Simulation summary

compound  system  method  energy of zero-point vibrations [eV]
gaseous TiOBr⁻  triplet, anion of: bromooxotitanium  ωB97X-D3(BJ)  0.084